Calculated properties

## Pd2Cu2Sn in C2/m
r2SCAN results
near-Fermi-level density of states (DOS, window half-width ≈ 0.2 eV): 0.363 states/eV per atom

## Zr2MnRh intermetallic, (110)-oriented film, thickness ≈ 11 Å, Fe substituted for the outermost Mn
PBEsol results
near-Fermi-level density of states (DOS, window half-width ≈ 0.2 eV): 0.825 states/eV per atom

## MnFe3PtNi3 intermetallic in Imm2, (010) facet, 9.0 Å thick film
HISS results
near-Fermi-level density of states (DOS, window half-width ≈ 0.2 eV): 0.175 states/eV per atom
degree of spin polarisation around EF: 25.40 %
largest atomic spin magnetic moment: 4.490 μB

## Sn2Al2GaRhSc3 in Amm2
r2SCAN results
near-Fermi-level density of states (DOS, window half-width ≈ 0.2 eV): 0.315 states/eV per atom

## ruthenium silicide (Ru2Si), (010)-oriented film, ~8 Å thick
optB88-vdW results
near-Fermi-level density of states (DOS, window half-width ≈ 0.2 eV): 0.770 states/eV per atom

## BaLaAu4 intermetallic, (11-20)-oriented film, ~7 Å thick, indexed on the ordered crystal's axes
r2SCAN results
remark: doubtful
near-Fermi-level density of states (DOS, window half-width ≈ 0.2 eV): 0.517 states/eV per atom

## PuRu in Pm-3m, (110) surface, 4.7 Å film
PBEsol+SOC results
remark: doubtful
near-Fermi-level density of states (DOS, window half-width ≈ 0.2 eV): 2.937 states/eV per atom
largest atomic spin magnetic moment: 4.421 μB
maximum absolute local orbital moment: 2.203 μB

## Pd3Ti3Ge2Si in P-62m
LDA results
near-Fermi-level density of states (DOS, window half-width ≈ 0.2 eV): 0.541 states/eV per atom

## Ti4NbGa3 intermetallic in I4/mcm, (100) facet, 10.1 Å thick film
r2SCAN+D3(BJ)-ATM results
near-Fermi-level density of states (DOS, window half-width ≈ 0.2 eV): 0.613 states/eV per atom
degree of spin polarisation around EF: 8.08 %
largest atomic spin magnetic moment: 1.106 μB

## L21 AlNi2V, (110) facet, 6.1 Å thick film
PBEsol results
near-Fermi-level density of states (DOS, window half-width ≈ 0.2 eV): 1.204 states/eV per atom

## iridium boride (IrB) in Cmcm, (100) facet, 10.1 Å thick film
r2SCAN+SOC results
near-Fermi-level density of states (DOS, window half-width ≈ 0.2 eV): 0.275 states/eV per atom

## TaAu4 intermetallic in I4/mmm
LDA results
near-Fermi-level density of states (DOS, window half-width ≈ 0.2 eV): 0.440 states/eV per atom

## ScPd2Cu intermetallic, (100)-oriented film, ~10 Å thick ({110} of the parent tetragonal lattice)
r2SCAN results
near-Fermi-level density of states (DOS, window half-width ≈ 0.2 eV): 0.421 states/eV per atom

## Fe5Ir intermetallic in P4/mmm, (110) facet, 7.9 Å thick film
HISS results
near-Fermi-level density of states (DOS, window half-width ≈ 0.2 eV): 0.218 states/eV per atom
degree of spin polarisation around EF: 10.81 %
largest atomic spin magnetic moment: 3.448 μB

## Sc4CoCu3 in P4/mmm, (110) surface, 11.2 Å film
HISS results
near-Fermi-level density of states (DOS, window half-width ≈ 0.2 eV): 0.451 states/eV per atom
degree of spin polarisation around EF: 16.55 %
largest atomic spin magnetic moment: 1.693 μB

## SrAgAl2Si in Imm2, (010) surface, 10.9 Å film
vdW-DF-C09 results
near-Fermi-level density of states (DOS, window half-width ≈ 0.2 eV): 0.369 states/eV per atom

## Ti3Ni2 intermetallic in P4/mmm, (110) facet, 4.2 Å thick film
r2SCAN results
near-Fermi-level density of states (DOS, window half-width ≈ 0.2 eV): 0.962 states/eV per atom

## Ir2ZnAl intermetallic in Fm-3m, (110) facet, 12.7 Å thick film
WC results
remark: doubtful
near-Fermi-level density of states (DOS, window half-width ≈ 0.2 eV): 0.561 states/eV per atom

## Ta5Co intermetallic in Cmmm, (010) facet, 6.6 Å thick film
HSE06 results
near-Fermi-level density of states (DOS, window half-width ≈ 0.2 eV): 0.730 states/eV per atom

## Ir3Se2Te4 in C2/m
N12 results
near-Fermi-level density of states (DOS, window half-width ≈ 0.2 eV): 0.195 states/eV per atom

## Cu2SiSe4 in I-42m, (101) facet, 4.7 Å thick film
r2SCAN results
near-Fermi-level density of states (DOS, window half-width ≈ 0.2 eV): 1.031 states/eV per atom

## SrTiSn3 intermetallic in P6_3/mmc, (11-20) facet, 13.8 Å thick film
PBEsol results
near-Fermi-level density of states (DOS, window half-width ≈ 0.2 eV): 0.740 states/eV per atom

## Sc3Ir2Ga4, (001) film, about 14 Å thick (on the ordered crystal's own axes), with Pb for the outermost Ga
PBEsol results
near-Fermi-level density of states (DOS, window half-width ≈ 0.2 eV): 0.416 states/eV per atom

## Y2PtTe, (11-20) film, about 12 Å thick (on the ordered crystal's own axes), with Ir for the outermost Pt
r2SCAN results
remark: doubtful: the average over energy may be far from the value at the Fermi level itself, and can even change the other way
near-Fermi-level density of states (DOS, window half-width ≈ 0.2 eV): 0.378 states/eV per atom